We ran GGA-PBEsol on diffusion of the interstitial H in bulk RuAl (remark: the same calculation in r2SCAN missed its lab check) and found that its E$_m$ is 0.19 eV.

When an extra Ru atom in amorphous MgAl2O4 (charge +3, mean over cells' lowest sites) is calculated with r²SCAN (remark: this method missed its lab check; a learned potential made the glass), the nearest-neighbour distance from Ru is 1.97 Å.

When an individual N atom on the (100) surface of Nb is calculated with r²SCAN+rVV10 (remark: not checked against measurements), the ΔE$_{ads}$ from the free atom (negative = exothermic) is -8.414 eV.

When a Ga atom (bonded to 4 O; 3.74 Å from the defect) at an O vacancy (charge +2; the missing O was bonded to 3 Ga; nearest metals Ga at 1.6 Å, Ga at 2.2 Å, Ga at 2.6 Å, Ga at 3.3 Å and Ga at 3.4 Å) in amorphous Ga-Zn oxide (Ga:Zn = 5:1) is calculated with HSE06 on r²SCAN geometries (remark: such values missed their lab check; a learned potential made the glass; includes a lasting rearrangement of the glass), the ⁷¹Ga QCC (C_Q) is -23.7 MHz.

We ran GGA-PBEsol on the band of the Si-N stretch of NH2 bonded to Si (2 modes per cell) at the reacting site before the step N-H* + SiMe2(NMe2)2 → N-SiMe(NMe2)2* + CH4 on β-phase Si$_3$N$_4$ (0001) surface with areal densities of 6.0 NH$_2$/nm² and 6.0 NH/nm² (1.5 nm² cell) (remark: not checked against measurements; rough, from few k-points) and found that its IR band intensity per simulation cell (sum over both field directions parallel to the surface) is 250 km/mol.

When Al(C$_2$H$_5$)$_2$Cl* → Al(C$_2$H$_5$)$_2$* + Cl* on Al/Cu-terminated θ-CuAl$_2$(101) is calculated with harmonic transition-state theory on rev-vdW-DF2 (remark: this method missed its lab check on barriers), the log10 of the rate constant of the forward reaction in s⁻¹ at 200 °C is 11.3, the log10 of the rate constant of the forward reaction in s⁻¹ at 300 °C is 11.5, the log10 of the rate constant of the forward reaction in s⁻¹ at 400 °C is 11.7, the log₁₀(k_−1/s⁻¹), reverse step, per site with θ = 1 for each reacting adsorbate, T = 300 °C is 12.4 and the log10 of the reaction probability per incident gas molecule at 300 °C is 0.0.

We ran r²SCAN+rVV10 on adsorbed O$_2$ on bare amorphous HfO$_2$ (coverage 0.84 per nm², intact) (remark: not checked against measurements; one small patch, and a learned potential made the glass) and found that its E$_{ads}$ (negative for stable adsorption) is -0.39 eV.

We ran HSE06 on r²SCAN geometries on Mo diffusing by the vacancy mechanism in Nb$_4$N$_3$ (space group I4/mmm) (on Nb's site, paired with a vacancy of Nb) (remark: not checked against measurements; a hybrid on so coarse a k-mesh is unreliable in a metal; activation energies built on it missed their lab check) and found that its migration barrier within the (001) plane is 3.82 eV.